Computed values

Formula	Case	Theory	Result
single Y atom on freestanding 1H-TaS$_{2}$ monolayer with an S divacancy formed by removing the top and bottom S atoms of one column	at the energy maximum along the penetration reaction coordinate	rev-vdW-DF2	perpendicular distance from the mid-plane of the sheet 2.04 Å; net atomic charge of Y from Bader analysis 1.61 e; Hirshfeld spin population of Y, N↑ − N↓ 0.00 μ_B; total magnetisation 0 μ_B; d$_{min}$(Y–S) 2.70 Å; d$_{min}$(Y–Ta) 3.25 Å
single Sc atom on freestanding pristine monolayer PtS$_{2}$ in the 1T phase	at the global energy minimum	r2SCAN+rVV10	perpendicular distance from the mid-plane of the sheet 0.73 Å; net atomic charge of Sc from Bader analysis 1.81 e; Hirshfeld spin population of Sc, N↑ − N↓ 0.01 μ_B; total magnetisation 1 μ_B; d$_{min}$(Sc–S) 2.45 Å; d$_{min}$(Sc–Pt) 2.48 Å
one V atom on defect-free freestanding single-layer 1H-MoTe$_{2}$	at the global energy minimum	r2SCAN+rVV10	perpendicular distance from the mid-plane of the sheet 0.00 Å; net atomic charge of V from Bader analysis 0.92 e; Hirshfeld spin population of V, N↑ − N↓ 0.45 μ_B; total magnetisation 1 μ_B; d$_{min}$(V–Mo) 2.43 Å; d$_{min}$(V–Te) 2.70 Å
Pd single atom + V_S(top) + V_S(bottom), nearest pair, in free-standing 1T-TiS$_{2}$ monolayer	at the global energy minimum	r2SCAN+rVV10	perpendicular distance from the mid-plane of the sheet 1.73 Å; net atomic charge of Pd from Bader analysis 0.00 e; d$_{min}$(Pd–S) 2.37 Å; d$_{min}$(Pd–Ti) 2.56 Å